Calculated properties

## diamond cubic Si (space group Fd-3m, cubic), substitutional cobalt atom, charge -2, spin 3/2, about Td symmetry, nucleus: Si with 4 Si at 2.36 Å, 5.44 Å from the atom with the most spin, mean of 6 alike
r2SCAN on HSE06 geometries results
remark: sensitive to the k-mesh; the isotropic part lacks core polarization
A_iso(²⁹Si): -0.45 MHz
anisotropic ²⁹Si hyperfine constant b (A∥ = a + 2b): -0.07 MHz

## beta-Si3N4 (space group P6_3/m, hexagonal), arsenic substituting for nitrogen, charge -1, spin 1/2, on the N site with 3 Si at a mean 1.74 Å, about C1 symmetry, nucleus: Si with 4 N at 1.71 to 1.74 Å, 3.2 Å from the atom with the most spin
DD-PBE0 on HSE06 geometries results
remark: this charge is never the stable one; the isotropic part lacks core polarization
A_iso(²⁹Si): -117 MHz
anisotropic ²⁹Si hyperfine constant b (A∥ = a + 2b): -6.96 MHz